Simulation summary

Task: estimate the PBEsol ΔSCF on r2SCAN+rVV10 geometries result for a Hf atom (in HfI2; bonded to 2 I, and to 3 O of the surface) of the adsorbed product of the step O-H* + O-HfI3* → (O)2HfI2* + HI (earlier: HfI4 binds at O-H and loses I as HI) on hydroxylated monoclinic HfO2(-111) surface (2.3 terminal OH/nm², 2.3 bridging OH/nm²) (adsorbed at an areal density of 0.76/nm²) (remark: its lab check passed, but had no case like this; its calibration, in a metal, may not carry over; the product may have lower forms; less sure for a transition metal in a compound).
Answer: core-level Hf 4f7/2 binding energy (from the vacuum level of the adsorbate-free surface, calibrated to one measured line) 20.74 eV